DFT results

r2SCAN+rVV10 gives the band of the bend of OH bonded to Si (mixed with the Si-O stretch of OH bonded to Si; motion of the slab's own bonds; the highest in wavenumber of 4 such; one mode per cell) at the reacting site after the step O-H* + O-MoCl4* → (O)2MoCl3* + HCl (earlier: MoCl5 binds at O-H and loses Cl as HCl) on amorphous SiO<sub>2</sub> surface with 4.1 OH groups per nm² (cell area 1.5 nm²) (remark: one small patch, and a learned potential made the glass; the product may have lower forms) a fraction of the band's vibrational character from the assigned motion of 46 %.
r2SCAN+rVV10 gives the band of the rock of CH3 bonded to C (mixed with the rock of CH3 bonded to N; C-C stretch of CH3 bonded to C; the highest in wavenumber of 3 such; 4 modes per cell) at the reacting site after the step O-H* + Hf(NEtMe)4 → O-Hf(NEtMe)3* + HNEtMe on Si(100)-(2×1) with 0.5 ML OH and 0.5 ML H (one of each on every dimer, OH all on one side of the row) (cell area 1.2 nm²) (remark: the product may have lower forms) a fraction of the band's vibrational character from the assigned motion of 38 %.
r2SCAN+rVV10 predicts that the band of the wag of NH2 bonded to Mo and Si (mixed with the twist of NH2 bonded to Mo and Si; one mode per cell) at the reacting site after the step Mo(CO)6 → Mo(CO)5* + CO on β-Si<sub>3</sub>N<sub>4</sub>(0001) functionalized with NH<sub>2</sub> at 6.0/nm² and NH at 6.0/nm² (cell area 1.5 nm²) (remark: the product may have lower forms) has a fraction of the band's vibrational character from the assigned motion of 57 %.
r2SCAN+rVV10 gives the band of the rock of CH3 bonded to N (the highest in wavenumber of 3 such; one mode per cell) at the reacting site after the step O-H* + SiMe2(NMe2)2 → O-SiMe2(NMe2)* + HNMe2 on (-111) facet of monoclinic HfO<sub>2</sub> hydroxylated to 2.3 terminal and 2.3 bridging OH sites per nm² (cell area 1.3 nm²) (remark: the product may have lower forms) a fraction of the band's vibrational character from the assigned motion of 67 %.
r2SCAN+rVV10 gives the band of the bend of OH bonded to two Al and Mo (mixed with the bend of OH bonded to two Al; the highest in wavenumber of 4 such; one mode per cell) at the reacting site after the step O-H* + MoOCl4 → O-MoOCl3* + HCl on α-Al<sub>2</sub>O<sub>3</sub>(0001) (hydroxylated, bridging OH: 15.3 nm⁻²) (cell area 1.4 nm²) (remark: the product may have lower forms) a fraction of the band's vibrational character from the assigned motion of 59 %.